Simulation summary

monoclinic intermetallic Ni6Au3ZnCu2 (space group C2/m) by PBEsol => ΔE_mix vs. P4/mmm Ni2AuZn and P4/mmm Ni2AuCu 6.249 meV/atom, VRH Poisson's ratio 0.351, longitudinal acoustic velocity (polycrystalline average) 4.691 km/s, polycrystalline transverse sound velocity 2.246 km/s, elastic Debye temperature θD 324.9 K
Ni6Au3Zn2Cu (space group C2/m) by PBEsol => ΔE_mix vs. P4/mmm Ni2AuZn and P4/mmm Ni2AuCu 7.019 meV/atom, VRH Poisson's ratio 0.349, longitudinal acoustic velocity (polycrystalline average) 4.675 km/s, polycrystalline transverse sound velocity 2.252 km/s, elastic Debye temperature θD 324.5 K